First-principles data

crystal  symmetry  system  functional  remark  result
gas-phase dissociative electron attachment e⁻ + Ti(CF3)(OMe)3 → Ti(OMe)3 + CF3⁻  -  -  ωB97M-V//ωB97X-D3(BJ)  not checked against measurements  0 K thermochemical limit for the reaction 0.75 eV
bare amorphous Al2O3 substrate  -  reaction [C4H12NSi]* + MoCl5 → Cl* + [C4H12NSi]MoCl4* at a full inhibitor layer of (dimethylamino)trimethylsilane (bound by SiMe3(NMe2) → SiC4H12N* + CH3*; 0.9 per nm²), 10 Pa gas pressure, 1.11 nm² cell  transition-state theory on optB88-vdW//r2SCAN+rVV10  not checked against measurements; from a constrained structure, not a true saddle; in the adsorbed product the ligand only bridges to the surface; one patch of a glass that a learned potential made; the product can fall back, so it assumes a further step that takes 1 s; the true top may be higher; with estimated vibrations  log₁₀ of the net reaction rate per surface site (s⁻¹) at 250 °C, side reactions ignored -11.8; log₁₀ of the net reaction rate per surface site (s⁻¹) at 400 °C, side reactions ignored -11.9; log₁₀ of the net reaction rate per surface site (s⁻¹) at 550 °C, side reactions ignored -12.3
the aqueous cleavage of the Si-N bond of Si(NH2)2(OH)-NH2 (a cluster model of silicon nitride) by water  -  3 further explicit waters, in pure water, associative path  LC-ωPBE-D3(BJ)/SMD//B3LYP-D4  this method missed its lab check; the change with temperature is unreliable; ωB97M-V's Si-N barriers are far below those from measured etch rates  log10 of the Eyring rate constant per bond (s⁻¹) in pure water at 80 °C 3.8; log10 of the Eyring rate constant per bond (s⁻¹) in pure water at 160 °C 3.8
reaction RuF3(NH2)(g) → RuF3(g) + NH2(g)  -  -  PBE0-D3(BJ)//ωB97X-D3(BJ)  not checked against measurements; a ground state's spin is unsure  0 K bond dissociation energy 2.49 eV
charge-compensated Mg-doped tetragonal Hf0.5Zr0.5O2 (P42/nmc) with Mg on 3.12% of cation sites and vacancies on 1.56% of O sites  -  cell and ions relaxed to zero stress, single Zr16Hf15MgO63 SQS cell  HSE06  not checked against measurements  short lattice constant of the pseudocubic cell 5.069 Å; intermediate pseudo-cubic cell parameter 5.070 Å; longest pseudocubic axis 5.183 Å
gas-phase dissociative electron attachment e⁻ + Mo(NtBu)2(OH)2 → Mo(NtBu)2(OH)⁻ + OH  -  -  ωB97M-V//ωB97X-D3(BJ)  not checked against measurements  0 K thermochemical limit for the reaction 2.86 eV
VBr3  R-3  -  r2SCAN+rVV10//rev-vdW-DF2  not checked against measurements; open d shells are described poorly without a U  enthalpy of formation at 298 K from solid V and Br2 gas at 1 bar (harmonic approximation) -1.388 eV/atom
YNi3Ga2  P6/mmm  r2SCAN structure  HSE06  -  Fermi velocity averaged over the Fermi surface 6.37 ×10⁵ m/s